Computed values

We ran r2SCAN meta-GGA on V_O plus 2 N replacing 2 neighboring O, near the a-HfO2/a-In2O3 heterointerface (2.4 Å into the amorphous In2O3 from interface 1) (remark: one site in one model; the glass itself may hold the carrier; a nearby site is lower; a lower state of another sort isn't counted; includes a wider rearrangement of the stack; the same calculation in HSE06 missed its lab check) and found that its thermodynamic charge-state transition energy (+2/0) measured from the valence band top of amorphous In2O3 is 0.63 eV.